Within DFT (r2SCAN), Pb in place of Ge or Si at the interface of Si0.5Ge0.5 on Si(001) (1.69×10¹⁴ per cm²) (remark: the alloy is an ordered stand-in) is found to have a site energy when replacing silicon in the interior of Si₀.₅Ge₀.₅, with the main interface site taken as zero of 0.01 eV and a site energy when replacing germanium in the interior of Si₀.₅Ge₀.₅, with the main interface site taken as zero of 0.03 eV. Within HSE06 + SOC, MgS/Al₀.₇₅Ga₀.₂₅As₀.₉₃₇₅Sb₀.₀₆₂₅ grown on Ge(110) (remark: this method failed a lab check: barrier for electrons) is found to have a CBM of Al₀.₇₅Ga₀.₂₅As₀.₉₃₇₅Sb₀.₀₆₂₅ relative to MgS of -0.177 eV. a P2₁ Te₂O₅(001)/F4̄3m CdS(110) junction was studied in r2SCAN+rVV10, where its work of interfacial separation equals 0.57 J m-2 and its shortest distance across the interface equals 2.18 Å. a P31c Si₃N₄(101̄0)/Im3̄m Fe(110) junction was studied in r2SCAN+rVV10 (remark: this method missed its lab check), where its out-of-plane static dielectric constant of the film equals 7.84. Within DFT (r2SCAN), ZnO(0001) with a MgB₂ overlayer is found to have an energy per unit interface area of -2.50 J m-2. Within DFT (r2SCAN), B-for-Si substitution at the C49-TiSi₂(131)//Si(111) interface (1.3 x 10^14 cm^-2) (remark: another sort of site lies lower; an idealized interface; this method failed its lab check) is found to have an electron SBH of 0.71 eV and a barrier height for hole injection from the contact of 0.07 eV. Within r2SCAN+rVV10 with HSE06 band edges, P4₂/nmc ZrO₂(100) on a Pmc2₁ AlGaN₂(100) [wurtzite (11-20)] substrate is found to have a VBM of ZrO₂ relative to AlGaN₂ of -1.93 eV and a CBM of ZrO₂ relative to AlGaN₂ of -0.63 eV. Within r2SCAN with HSE06 band edges, SiGe(110) with a Pt₂Sn₃ overlayer (remark: this method failed its lab check) is found to have an n-type SBH of 0.85 eV and a p-type SBH of 0.18 eV.